{"compound": "AuAl", "space_group": "No. 11", "system": "+1.5% uniaxial strain along [001]", "method": "PBEsol", "DOS within ~0.2 eV of EF [states/eV per atom]": 0.236, "axial stress under uniaxial loading (tensile positive) [GPa]": 2.018}
{"compound": "Ta3V3In2", "space_group": "No. 107", "method": "HSE06", "computed electronic band gap [eV]": 0.00}
{"compound": "MoTi2NbN4", "space_group": "No. 160", "method": "r2SCAN", "formation energy [eV atom⁻¹]": -1.33}
{"compound": "disodium oxide", "space_group": "No. 166", "experimental value": "Na2O (Fm-3m): density = 2.39 g/cm³ (298 K)", "method": "PBEsol", "calculated density [g/cm³]": 2.071, "nearest-neighbor distance averaged over all atoms [Å]": 2.326, "lattice parameter along the a axis [Å]": 3.756, "length of lattice vector c [Å]": 24.40, "⟨d⟩ from the Na site to its 3 NNs [Å]": 2.329}
{"compound": "Co6ZrSi4", "space_group": "No. 187", "method": "RPA@r2SCAN", "remark": "doubtful: it includes the strain energy of another functional's geometry", "formation energy [eV atom⁻¹]": -0.49}
{"compound": "BaCaMnCoO5", "space_group": "No. 139", "system": "+1% uniaxial strain along [001]", "method": "optPBE-vdW", "DOS within ~0.4 eV of EF [states/eV per atom]": 0.493, "spin polarization ratio near the Fermi energy [%]": -32.98, "largest local magnetic moment (spin contribution) [μB]": 3.030}
{"compound": "Au3AgSn4", "space_group": "No. 146", "method": "LAK", "remark": "doubtful: it relaxed to a cell whose proportions differ from the given one's by over 8%", "average volume per atom [Å3/atom]": 24.8}
{"compound": "Ca2AlBiO6", "space_group": "No. 146", "method": "PBEsol", "CBM effective mass [m_e]": 0.61}
{"compound": "HfTi2B4", "space_group": "No. 71", "method": "PBEsol", "formation energy [eV atom⁻¹]": -0.97}
{"compound": "TiNiCu2", "space_group": "P21/m", "system": "-1% biaxial strain in the (001) plane", "method": "PET-OMAD-S (machine-learned potential)", "E_strain [meV per atom]": 2.146, "⟨σ∥⟩ (tension positive) [GPa]": -2.858}
{"compound": "C4H6I2N2Zn", "space_group": "No. 63", "method": "r2SCAN+D3(BJ)", "longest H–neighbour distance in the first coordination sphere [Å]": 1.091}
{"compound": "Nb3VPt8", "space_group": "No. 71", "method": "PBEsol", "average volume per atom [Å3/atom]": 15.6}
{"compound": "Ti5Mo4", "space_group": "No. 164", "system": "+2.4% biaxial strain in the (10-10) plane", "method": "HSE06", "computed electronic band gap [eV]": 0.00}
{"compound": "C6H4F4Br2P2", "space_group": "No. 2", "system": "at 3 GPa", "method": "HSE06+D3", "lattice parameter along the a axis [Å]": 5.649, "b-axis length [Å]": 6.159, "length of lattice vector c [Å]": 8.047, "calculated density [g/cm³]": 2.610, "nearest-neighbor distance averaged over all atoms [Å]": 1.332, "shortest C–X distance (X in the first shell) [Å]": 1.082}
{"compound": "Zn2PtO4", "space_group": "Cmmm", "method": "PBEsol", "lowest q = 0 optical phonon frequency ν_opt (minus sign if imaginary) [cm⁻¹]": 65.24}
{"compound": "GdTlS2", "space_group": "No. 166", "method": "HSE06", "average volume per atom [Å3/atom]": 26.9}
{"compound": "Pb6Sn4Se4TeS5", "space_group": "No. 6", "method": "r2SCAN", "formation energy [eV atom⁻¹]": -0.54}
{"compound": "CuSbF6", "space_group": "R-3", "method": "PBEsol", "net magnetization [μB/atom]": 0.01}
{"compound": "Pb3SSe2", "space_group": "No. 12", "system": "C2/m order", "method": "WC", "remark": "doubtful: it includes the strain energy of another functional's geometry", "total energy with respect to the C2/c-ordered phase [meV per atom]": -1.322}
{"compound": "In4GaAlAs6", "space_group": "Cm", "system": "-1.6% biaxial strain in the (001) plane", "method": "PET-MAD-S 1.6+D3(BJ) (machine-learned potential)", "E_strain [meV per atom]": 5.061, "⟨σ∥⟩ (tension positive) [GPa]": -1.992}
{"compound": "palladium(II) fluoride", "space_group": "No. 225", "method": "PBEsol", "DOS within ~0.2 eV of EF [states/eV per atom]": 1.820, "mean carrier speed at the Fermi energy [10⁵ m/s]": 1.721, "total energy with respect to the rutile-type structure [meV per atom]": 219.0}
{"compound": "Mo3Au", "space_group": "No. 223", "method": "r2SCAN", "B0 [GPa]": 258}
{"compound": "D023 MnPd3", "space_group": "I4/mmm", "system": "-1.5% biaxial strain in the (001) plane", "experimental value": "unstrained MnPd3 (tetragonal, I4/mmm): ordered moment = 4.1 μB (for Mn, 77 K)", "method": "r2SCAN", "DOS within ~0.2 eV of EF [states/eV per atom]": 0.704, "spin polarization ratio near the Fermi energy [%]": -25.52, "largest local magnetic moment (spin contribution) [μB]": 4.178, "E_strain [meV per atom]": 3.109, "⟨σ∥⟩ (tension positive) [GPa]": -2.234}
{"compound": "CaSn2O5", "space_group": "No. 15", "method": "r2SCAN", "hole effective mass (harmonic mean over directions) [m_e]": 2.233}